Within BLYP, the barium platinum zinc silicide BaPtZn2Si [I4mm, no. 107] (using the BaPtZn2Ge cell parameters) is found to have a near-Fermi-level density of states (DOS, window half-width ≈ 0.2 eV) of 0.436 states/eV per atom.
Within r2SCAN+SOC, the zirconium palladium antimonide ZrPd6Sb [P4/mmm, no. 123] is found to have a near-Fermi-level density of states (DOS, window half-width ≈ 0.2 eV) of 0.458 states/eV per atom.
Within AM05, intermetallic ScNbCo4 [F-43m, no. 216] is found to have a near-Fermi-level density of states (DOS, window half-width ≈ 0.2 eV) of 1.297 states/eV per atom.
BaSrZn2In2 [P-3m1] was studied in rev-vdW-DF2, where its near-Fermi-level density of states (DOS, window half-width ≈ 0.2 eV) equals 0.518 states/eV per atom.
Within BLYP, intermetallic Y2PtAg [Amm2, no. 38] is found to have a near-Fermi-level density of states (DOS, window half-width ≈ 0.2 eV) of 0.686 states/eV per atom and an avg. Fermi velocity vF of 4.344 10⁵ m/s.
intermetallic Ba2Sr3Pd [Immm, no. 71] ((001)-plane biaxial strain: -1.6%) was studied in DFT (r2SCAN), where its near-Fermi-level density of states (DOS, window half-width ≈ 0.2 eV) equals 0.868 states/eV per atom, its strain energy equals 2.508 meV per atom and its mean in-plane stress (negative in compression) equals -0.516 GPa.
Within DFT (PBEsol), intermetallic BaEu4Cd [P4/mmm, no. 123] is found to have a near-Fermi-level density of states (DOS, window half-width ≈ 0.2 eV) of 1.570 states/eV per atom, a spin polarization ratio near the Fermi energy of 50.66 %, a G_VRH of 11.58 GPa, an isotropic Young's modulus in the Voigt–Reuss–Hill (VRH) scheme of 28.49 GPa, a c11 of 33.27 GPa and a c12 of 6.53 GPa.
Within DFT (r2SCAN), Sc3S2 [R-3m] (+4.5% shear strain between [11-20] and [0001]) is found to have a near-Fermi-level density of states (DOS, window half-width ≈ 0.2 eV) of 0.862 states/eV per atom, a strain energy of 7.012 meV per atom and a shear component of the stress tensor of 2.467 GPa.
Within DFT (PBEsol), ordered Cd0.5Zn0.5O [I4_1/amd, no. 141] is found to have a near-Fermi-level density of states (DOS, window half-width ≈ 0.2 eV) of 0.122 states/eV per atom, a G_VRH of 54.17 GPa, an isotropic Young's modulus in the Voigt–Reuss–Hill (VRH) scheme of 146.1 GPa, a c11 of 219.1 GPa, a c12 of 112.9 GPa and a c13 of 132.3 GPa.
Within r2SCAN-L, Fe3Pt3Sb2As [P-6] (on the lattice of Fe3Ni3Sb2As) is found to have a near-Fermi-level density of states (DOS, window half-width ≈ 0.2 eV) of 0.496 states/eV per atom, a spin polarization ratio near the Fermi energy of -18.33 % and a highest spin magnetic moment among all atomic sites of 2.470 μ_B.
Within hybrid DFT (HSE06), BaRhAg2 [R-3m] is found to have a near-Fermi-level density of states (DOS, window half-width ≈ 0.2 eV) of 0.385 states/eV per atom and an avg. Fermi velocity vF of 6.627 10⁵ m/s.
Within HLE17, the copper molybdenum bromide Cu2MoBr6 [R-3, no. 148] is found to have a near-Fermi-level density of states (DOS, window half-width ≈ 0.2 eV) of 0.708 states/eV per atom, a spin polarization ratio near the Fermi energy of 95.91 % and a highest spin magnetic moment among all atomic sites of 2.429 μ_B.
Within LAK, intermetallic BaPdGa3 [I4mm, no. 107] is found to have a near-Fermi-level density of states (DOS, window half-width ≈ 0.2 eV) of 0.437 states/eV per atom.
Within DFT (r2SCAN), intermetallic LaInGa [P3m1, no. 156] is found to have a near-Fermi-level density of states (DOS, window half-width ≈ 0.2 eV) of 0.477 states/eV per atom and an avg. Fermi velocity vF of 4.992 10⁵ m/s.
the zirconium nickel copper silicide ZrNiCuSi2 [I-4m2, no. 119] (uniaxial strain ∥ [100]: +2.4%, transverse dimensions constant) was studied in DFT (r2SCAN), where its near-Fermi-level density of states (DOS, window half-width ≈ 0.2 eV) equals 0.268 states/eV per atom, its strain energy equals 6.525 meV per atom and its uniaxial stress (tension positive) equals 6.168 GPa.
Within DFT (r2SCAN), the hafnium tantalum gallium carbide HfTaGaC [P-3m1, no. 164] ((11-20)-plane biaxial strain: +0.5%) is found to have a near-Fermi-level density of states (DOS, window half-width ≈ 0.2 eV) of 0.279 states/eV per atom, a strain energy of 0.828 meV per atom and a mean in-plane stress (negative in compression) of 1.804 GPa.